First-principles data

- NiSi (space group Pnma), randomly placed interstitial C atoms, 6.2 per 100 lattice sites, begun on the site that a learned potential chose: DFT (PBEsol) (remark: the interstitials may not be on their most stable site; many defects may have changed form on relaxing; a cell changed shape, which a film might not allow) energy change per interstitial when started instead from the DFT-search site -0.06 eV
- NiAl (space group Pm-3m), randomly located carbon interstitial defects (C_i), 11.8 defects/100 lattice sites, MLIP-chosen starting site: DFT (PBEsol) (remark: the interstitials may not be on their most stable site; many interstitials left their starting site; a cell changed shape, which a film might not allow) energy change per interstitial when started instead from the DFT-search site -0.02 eV